Computed values

r²SCAN and r²SCAN+rVV10 gives monoclinic AgZnGaSe3 (space group Cm) a wavenumber of the highest-lying longitudinal polar phonon of 289 cm-1. r2SCAN predicts that Sr3MgTa2O9 (space group P-3m1) (remark: has imaginary modes) has a wavenumber of the highest-lying longitudinal polar phonon of 880 cm-1. r2SCAN gives CaGaF5 (space group C2/c) a wavenumber of the highest-lying longitudinal polar phonon of 681 cm-1. r²SCAN and r²SCAN+rVV10 predicts that Cu3TaTe3Se (space group R3m) has a wavenumber of the highest-lying longitudinal polar phonon of 272 cm-1. r2SCAN gives orthorhombic ZnAlON (space group Pca21) a wavenumber of the highest-lying longitudinal polar phonon of 936 cm-1. r²SCAN+U+rVV10 and PBEsol+U predicts that V3WSe8 (space group Cm) has a wavenumber of the highest-lying longitudinal polar phonon of 352 cm-1. r2SCAN predicts that BaPdTeO6 (space group P312) has a wavenumber of the highest-lying longitudinal polar phonon of 678 cm-1. r2SCAN gives tetragonal platinum monosulfide (space group P42/m) a wavenumber of the highest-lying longitudinal polar phonon of 401 cm-1. r2SCAN gives rhombohedral CsCa(NO2)3 (space group R3) a wavenumber of the highest-lying longitudinal polar phonon of 1384 cm-1. r²SCAN and r²SCAN+rVV10 gives AgMg2InTe4 (space group I-42m) a wavenumber of the highest-lying longitudinal polar phonon of 281 cm-1. r2SCAN gives NdAsO4 (space group P21/c) a wavenumber of the highest-lying longitudinal polar phonon of 921 cm-1. r2SCAN gives monoclinic Sr2Ti4O9F2 (space group C2/m) a wavenumber of the highest-lying longitudinal polar phonon of 948 cm-1.